Calculations on La2CeO5 [R-3m] with DFT (r2SCAN) yield a ρ_calc of 6.75 g/cm³, an E_hull (compound itself excluded from the hull) of 6 meV/atom and a cohesion energy of 6.94 eV per atom.
Calculations on monoclinic Ac2VTcO6 [P21/c, no. 14] with DFT (r2SCAN) yield a ρ_calc of 8.94 g/cm³ and a cohesion energy of 6.45 eV per atom.
With r²SCAN+rVV10, we obtain for monoclinic silicon diphosphide [P2, no. 3] a ρ_calc of 2.74 g/cm³, an E_hull (compound itself excluded from the hull) of 195 meV/atom, a cohesion energy of 3.95 eV per atom and a DOS at E_F of 0.22 per eV per atom.
Calculations on Mn2F5 [C2/c] with r²SCAN+U+rVV10 yield a ρ_calc of 3.71 g/cm³ and an E_hull (compound itself excluded from the hull) of 3 meV/atom. As measured, Mn2F5 (phase not stated) has a density of 3.86 g/cm³ (powder, directly measured, not X-ray).
With DFT (r2SCAN), we obtain for hexagonal Sr3OsN3 [P63/m, no. 176] a ρ_calc of 5.92 g/cm³, an E_hull (compound itself excluded from the hull) of -18 meV/atom and a cohesion energy of 4.72 eV per atom.
With vdW-DF-cx, we obtain for monoclinic ZrAs2SeS4 [C2, no. 5] (nonmagnetic calculation) a ρ_calc of 4.04 g/cm³.
Calculations on hexagonal perovskite Ba5Nb4O15 with DFT (r2SCAN) yield a ρ_calc of 6.24 g/cm³, an E_hull (compound itself excluded from the hull) of -42 meV/atom and a cohesion energy of 6.48 eV per atom.
With r²SCAN+U, we obtain for orthorhombic FeGaN2F6 [Ima2, no. 46] a ρ_calc of 3.30 g/cm³ and an E_hull (compound itself excluded from the hull) of 14 meV/atom.
With DFT (r2SCAN), we obtain for tetragonal ZrP2S6 [P42/m, no. 84] a ρ_calc of 2.60 g/cm³, an E_hull (compound itself excluded from the hull) of -15 meV/atom and a cohesion energy of 4.15 eV per atom.
With r²SCAN+U, we obtain for tetragonal Na2CrF4 [P4/mmm, no. 123] a ρ_calc of 3.02 g/cm³ and an E_hull (compound itself excluded from the hull) of 167 meV/atom.
Calculations on orthorhombic NaCaCo2F7 [Imma, no. 74] with r²SCAN+U yield a ρ_calc of 3.75 g/cm³ and an E_hull (compound itself excluded from the hull) of 16 meV/atom.
With r²SCAN+rVV10, we obtain for triclinic TlV2F7 [P-1, no. 2] a ρ_calc of 5.23 g/cm³, an E_hull (compound itself excluded from the hull) of 18 meV/atom and a cohesion energy of 4.89 eV per atom.
Calculations on tetragonal Cs3LiNi2O4 [I4/mmm, no. 139] with DFT (r2SCAN) yield a ρ_calc of 3.67 g/cm³, an E_hull (compound itself excluded from the hull) of 194 meV/atom and a cohesion energy of 3.63 eV per atom.
Calculations on AgCuO2 [C2/m] with r²SCAN+rVV10 yield a ρ_calc of 7.28 g/cm³, an E_hull (compound itself excluded from the hull) of 32 meV/atom, a cohesion energy of 3.77 eV per atom and a DOS at E_F of 0.15 per eV per atom.
With r²SCAN+rVV10, we obtain for Cs2SnO3 [Cmcm] a ρ_calc of 5.73 g/cm³, an E_hull (compound itself excluded from the hull) of -62 meV/atom and a cohesion energy of 4.10 eV per atom.
With DFT-PBE, we obtain for Mo2Al3Si [C2] a ρ_calc of 5.59 g/cm³, an E_hull (compound itself excluded from the hull) of 63 meV/atom, a cohesion energy of 4.88 eV per atom and a DOS at E_F of 0.42 per eV per atom.
Calculations on orthorhombic CsNiTe [Pnma, no. 62] with DFT (r2SCAN) yield a ρ_calc of 5.20 g/cm³ and a cohesion energy of 3.16 eV per atom.
With r²SCAN+rVV10, we obtain for monoclinic Rb3Pt2Sc3S10 [Cm, no. 8] a ρ_calc of 4.05 g/cm³, an E_hull (compound itself excluded from the hull) of 29 meV/atom and a cohesion energy of 4.70 eV per atom.
Calculations on hexagonal LuCoGa [P-62m, no. 189] with DFT (r2SCAN) yield a ρ_calc of 10.14 g/cm³, an E_hull (compound itself excluded from the hull) of 72 meV/atom, a cohesion energy of 4.36 eV per atom and a DOS at E_F of 0.52 per eV per atom.
Calculations on monoclinic NpPt2Ge2 [P21/c, no. 14] with DFT (r2SCAN) yield a ρ_calc of 13.55 g/cm³, an E_hull (compound itself excluded from the hull) of -77 meV/atom, a cohesion energy of 5.56 eV per atom and a DOS at E_F of 0.38 per eV per atom.
Calculations on hexagonal EuMgPd2 [P63/mmc, no. 194] with DFT-PBE yield a ρ_calc of 7.55 g/cm³, an E_hull (compound itself excluded from the hull) of 53 meV/atom, a cohesion energy of 3.38 eV per atom and a DOS at E_F of 1.12 per eV per atom.
With DFT (r2SCAN), we obtain for rhombohedral CuMnO3 [R3c, no. 161] a ρ_calc of 5.85 g/cm³, an E_hull (compound itself excluded from the hull) of 93 meV/atom, a cohesion energy of 4.55 eV per atom and a DOS at E_F of 0.36 per eV per atom.
Calculations on orthorhombic LiCuGe [Cmcm, no. 63] with DFT (r2SCAN) yield a ρ_calc of 5.59 g/cm³, a cohesion energy of 3.34 eV per atom and a DOS at E_F of 0.242 per eV per atom.
Calculations on LaF3 [Pmmn] with DFT (r2SCAN) yield a ρ_calc of 6.41 g/cm³, an E_hull (compound itself excluded from the hull) of 95 meV/atom and a cohesion energy of 6.06 eV per atom. When LaF3 (P-3c1) is measured, the cohesive energy is 6.13 eV per atom (heats of formation). When LaF3 (hexagonal, P-3c1) is measured, the density is 5.94 g/cm³.